DFT results

Within HSE06 with spin-orbit coupling where it matters, at 300 K, ilmenite-type MgO<sub>3</sub>Sn (space group #148) is found to have a m*<sub>DOS</sub>,e (HSE06) of 0.32 m0.

monoclinic Zn<sub>23</sub>Be<sub>2</sub>S<sub>24</sub> (zinc beryllium sulfide) (space group #8) was studied in DFT-r2SCAN, where its D<sub>calc</sub> equals 4.07 g/cc, its formation energy ΔE<sub>cp</sub> relative to the most competing phases equals 38 meV atom⁻¹ and its atomisation energy per atom equals 3.24 eV/atom.

Within DFT-r2SCAN, the neutral N vacancy in hexagonal ScNbN<sub>2</sub> (scandium niobium nitride) (space group #194) is found to have a ΔM<sub>tot</sub> per vacancy of 0.85 μ_B.

hexagonal SrHfN<sub>2</sub> (strontium hafnium nitride) (space group #194) was studied in DFT-r2SCAN, where its magnetic moment equals 0.00 μB per atom.

Within DFT-r2SCAN, Mg3GeN (space group Pm-3m) is found to have a D<sub>calc</sub> of 3.48 g/cc, a formation energy ΔE<sub>cp</sub> relative to the most competing phases of 100 meV atom⁻¹, an atomisation energy per atom of 3.28 eV/atom and a total DOS at the Fermi energy of 0.59 per eV per atom.

Within DFT-r2SCAN, orthorhombic Sr<sub>5</sub>CuIn<sub>2</sub> intermetallic (space group #46) is found to have a largest atomic magnetic moment of 0.09 μ_B, a μ_0M_s of 0.01 T, an absolute spin polarisation at the Fermi level of 25 % and an energy change from FM to the most stable non-FM ordering of 20 meV per magnetic atom.

Within DFT-r2SCAN, the (112) surface of Cu2AsO4 (space group I41/amd) is found to have an E<sub>surf</sub> of 0.41 J/m2.

The neutral Se vacancy in orthorhombic MgScAlSe<sub>4</sub> (magnesium scandium aluminum selenide) (space group #74) (selenium-rich environment) was studied in DFT-r2SCAN, where its ΔE<sub>f</sub> equals 2.81 eV.

Be15In2Ge15N32 (space group P1) was studied in r²SCANh, where its magnetic moment equals 0.00 μB per atom.

Within DFT-r2SCAN, the (001) surface of Nb2AlSiAs2 (space group P-4m2) is found to have a WF of 5.04 eV.

BiMgAsBr2 (space group R3m) was studied in HSE06+D3, where its computed E<sub>g</sub> equals 1.76 eV.

Within r²SCAN+U+rVV10, the (01-18) surface of Na3Cu(NO3)4 (space group R-3) is found to have an ionisation energy of 5.25 eV.